{"formula": "bare Ge(100), with buckled dimers (p(2×2))", "case": "surface Ge atom (bonded to 3 Ge, and to Mo of the adsorbate; 0.5 Å below the adsorbate-free surface's top heavy atom) beside the adsorbed product of the step MoO2Cl2 → MoO2Cl* + Cl*, coverage 0.78 per nm²", "xc": "r²SCAN+rVV10", "remark": "the product may have lower forms", "shortest Ge–Ge bond length [angstrom]": 2.45, "upper end of the Ge–Ge bond-length range [angstrom]": 2.54, "substrate–adsorbate bond distance d(Ge–Mo) [angstrom]": 2.54}